DFT results

With HSE06, we obtain for Ga_Hf point defect close to the interface of amorphous HfO₂ on amorphous InGaZn₄O₇ (z = 2.1 Å into a-HfO₂ (z = 0 at interface 2), bonding neighbors: 8 O) (remark: one site in one model; shallow levels aren't counted) a stable charge state at the VBM of amorphous InGaZn₄O₇ of 2 e and a charge state of lowest formation energy at the conduction band minimum of amorphous InGaZn₄O₇ of -1 e.

With HISS, we obtain for interstitial-type F defect near the boundary of non-crystalline Al₂O₃ on non-crystalline InGaZn₄O₇ (site in a-Al₂O₃ at 3.7 Å from interface no. 1, coordinated by 1 Al in the +1 state and by 2 Al in the -1 state) (remark: one site in one model; shallow levels aren't counted; includes a wider rearrangement of the stack; the defect moves or rebonds away from this site; its depth differs with its charge) a stable charge state at the VBM of amorphous InGaZn₄O₇ of 1 e and a charge state of lowest formation energy at the conduction band minimum of amorphous InGaZn₄O₇ of -1 e.